First-principles data

Calculations on the surface reaction hfac(ads) + NH3(ads) → Hhfac(ads) + NH2(ads) on Rh(111) (Hhfac: hexafluoroacetylacetone (enol), hfac: hexafluoroacetylacetonate) with r²SCAN+rVV10//rev-vdW-DF2 (remark: not checked against measurements; the slab's lower magnetic state isn't used) yield a ΔE_rxn (species adsorbed separately) of 0.19 eV.

With r²SCAN+rVV10, we obtain for the reaction CH3* + H* → CH4(g) (recombinative desorption) at two neighbouring top atoms (Ga-CH3 and Ga-H) on otherwise H-terminated GaN(0001) with one Sc atom substituted at the nearest equivalent top-layer site not bonded to the reaction site (H-covered to 0.75 monolayer, 1.05 nm² periodic surface cell) (remark: not checked against measurements; the surface rearranged as it relaxed) a reaction energy with products at infinite separation of 3.17 eV, a pre-desorption reaction energy (to adsorbed products) of 3.08 eV and a ΔE_des of the gaseous product of 0.08 eV.

Calculations on the reaction MoCp2H2 → MoH(C5H5)2* + H* (MoCp2H2 = bis(cyclopentadienyl)dihydridomolybdenum) at a full inhibitor layer of acetylacetone (enol) (bound by Hacac → C5H7O2* + ½ H2; 2.7 per nm²), less one molecule per cell, on bare tungsten(110) (lateral cell area: 1.48 nm²) with optB88-vdW//r²SCAN+rVV10 (remark: not checked against measurements) yield a reaction energy before product desorption, relative to the separated reactants of -2.34 eV.

Calculations on the reaction Al(CH3CH(CH2)CH3)3* + TiCpCl3* → Al(CH3CH(CH2)CH3)3Cl* + TiCpCl2* on Al-terminated γ-TiAl(110) with RPBE//rev-vdW-DF2 (remark: this method puts whole depositions too far uphill; may include the slab's own magnetism) yield a ΔE_rxn (species adsorbed separately) of -0.72 eV.

With r²SCAN+rVV10//rev-vdW-DF2, we obtain for the elementary step CH3CHC(O)CHCHCCH* + * → CH2CHC(O)CHCHCCH* + H* on Mo(110) (remark: not checked against measurements) a ΔE_rxn (species adsorbed separately) of -0.68 eV.

Calculations on the H-elimination step cyclo[C(CH2CH3)CH2CH2CH2CH2]* → cyclo[C(CH2CH3)CH2CH2CH2CH]* + H* on a NiAl(110) slab with Al/Ni termination with rev-vdW-DF2 (remark: not checked against measurements) yield a ΔE_rxn (species adsorbed separately) of -0.40 eV.

With rev-vdW-DF2//r²SCAN+rVV10, we obtain for the reaction pyrrole → NC4H4* + H* (by N-H scission, opening one of the surface's Si-O bonds) on methylated amorphous SiO2 with 2.8 Si-CH3/nm² and 1.4 OH/nm² (model of SiOCH) (lateral cell area: 1.45 nm²) (remark: not checked against measurements; one patch of a glass that a learned potential made; the slab may have a lower form) a reaction energy before product desorption, relative to the separated reactants of 1.12 eV.

Calculations on Cl loss from Al(CH3)2Cl* to give Al(CH3)2* and Cl* on the Al-terminated (001) facet of θ-CuAl2 already covered by 21.9 Cu adatoms per nm² (simulation cell of 1.46 nm² in the surface plane) with RPBE//rev-vdW-DF2 (remark: this method puts whole depositions too far uphill; the surface itself rearranges; the layer rearranges into a lower form than its reference; an adsorbed state may be short-lived; it may split as it lands; the layer has a lower arrangement that the search missed; the layer is metastable) yield a ΔE_rxn (species adsorbed separately) of -0.21 eV.

With r²SCAN+rVV10, we obtain for the reaction [C2H3O2]* + HfCl4 → Cl* + [C2H3O2]HfCl3* at a full inhibitor layer of acetic acid (bound by AcOH + OH* → C2H3O2* + H2O; 3.8 per nm²) on disordered RuO2 on Ru(0001) with an OH density of 3.8 nm⁻² (ruthenium native-oxide model) (lateral cell area: 1.57 nm²) (remark: not checked against measurements; one patch of a glass that a learned potential made; other bonds change too) a reaction energy before product desorption, relative to the separated reactants of -0.40 eV.

Calculations on the reaction SiClF* → SiCl* + F* on Si/Ti-terminated C54-TiSi2(131) (axes a < b < c) with RPBE//rev-vdW-DF2 (remark: not checked against measurements) yield a ΔE_rxn (species adsorbed separately) of -0.46 eV.

Calculations on the elementary step CH3CNHCH* + * → CH3CNHC* + H* on Ru(0001) with r²SCAN+rVV10//rev-vdW-DF2 (remark: not checked against measurements) yield a ΔE_rxn (species adsorbed separately) of -0.44 eV.

With rev-vdW-DF2, we obtain for the elementary step Ta(CH3O)3(NH)(ad) → Ta(CH3O)3(ad) + NH(ad) on ε-TaN(10-11) terminated by N atoms (remark: this method puts whole depositions too far uphill) a ΔE_rxn (species adsorbed separately) of 0.00 eV.